orthorhombic CuGeO3 / r²SCAN+rVV10 / density ρ: 5.23 g/cm^3 / energy relative to competing phases: 61 meV/atom / cohesive energy: 4.75 eV per atom; vs experiment: density 5.11 g/cm³
trigonal LiTl2IrF6 (space group #164) / r²SCAN / computed bandgap energy: 2.50 eV
rock-salt YS / r²SCAN / density ρ: 4.76 g/cm^3 / cohesive energy: 5.80 eV per atom / D(EF): 0.448 per eV per atom; vs experiment: density 4.95 g/cm³ (cubic, theoretical density)
orthorhombic ScHS2 (space group #36) / HSE06 / computed bandgap energy: 2.28 eV